{"compound": "Cu2NiTiO4", "space_group": "C2/c, no. 15", "method": "r2SCAN+U", "net spin moment [μ_B/atom]": 0.0}
{"compound": "ZrNb9", "space_group": "P4/m, no. 83", "system": "(211) face", "method": "DFT-r2SCAN", "work function [eV]": 3.7}
{"compound": "CdGaAsS", "space_group": "Pca21", "method": "r2SCAN+rVV10", "modulus of elasticity in shear [GPa]": 29, "modulus of elasticity in tension [GPa]": 76}
{"compound": "GaAl7Sb8", "space_group": "F-43m", "method": "r2SCAN+rVV10", "mean atomic volume [Å^3/atom]": 29}
{"compound": "Hg4As3P5", "space_group": "P1, no. 1", "system": "temperature: 300", "method": "Boltzmann equation in r2SCAN+rVV10", "BTE-calculated mean phonon thermal conductivity κ_ph at 300 K using the r²SCAN functional [W/m-K]": 0.91, "average relative linewidth ⟨Γ/ω⟩ at 300 K from the r2SCAN phonon Boltzmann equation [%]": 2.67, "wave-like tunneling fraction of the lattice thermal conductivity at 300 K from the Boltzmann transport equation with r2SCAN [%]": 6.96}
{"compound": "Be8Si3", "space_group": "Ibam", "system": "start: r²SCAN", "method": "G0W0 from r2SCAN", "G0W0 electron lifetime at 2 eV [fs]": 11.8, "G0W0 electron inelastic mean free path at 2 eV [nm]": 8.8, "G0W0 quasiparticle lifetime of holes 2 eV below the Fermi level [fs]": 11.2, "hole IMFP at 2 eV (G0W0) [nm]": 6.7, "G0W0 electron inelastic mean free path at 5 eV [nm]": 2.1}
{"compound": "Ba2Si3O6(TeO3)2", "space_group": "P2_13, no. 198", "method": "DFT-r2SCAN", "density ρ [g/cm3]": 4.99, "formation energy with respect to competing phases [meV/atom]": 116, "cohesive energy of the solid [eV/atom]": 5.41}
{"compound": "Hf(SeO3)2", "space_group": "P-3, no. 147", "method": "r2SCAN+D4", "density ρ [g/cm3]": 5.24, "formation energy with respect to competing phases [meV/atom]": 30}